Simulation summary

r²SCAN+rVV10 predicts that Na4Ba2O (P-3m1) has a formation enthalpy of -0.73 eV per atom.
DFT-HSE06 gives KVOF4 (P21/c) a calculated bandgap of 5.39 eV.
r²SCAN, from the optical spectrum gives Mg2Pd4GeSi (P4/mmm) a plasma frequency of the conduction electrons of 6.96 eV.
DFT-PBE gives NaGa2Ge2 (P-3m1) a formation enthalpy of -0.05 eV per atom.
DFT-r2SCAN predicts that BaIn3Ge (I4mm) has a magnetization M of 0.00 μB/atom.
DFT-r2SCAN predicts that BPN2 (P21) has a magnetization M of 0.00 μB/atom.
DFT-r2SCAN predicts that K2Na2B3N3 (P321) has a volumetric mass density of 1.11 g/cm^3, a cohesive energy Ec of 4.45 eV per atom and a density of states at the Fermi level of 0.273 per eV per atom.
r²SCAN, from the optical spectrum gives Cd3Si8C8 (P3m1) (wavelength: 633, thickness: 10) a plasma frequency of the conduction electrons of 2.92 eV.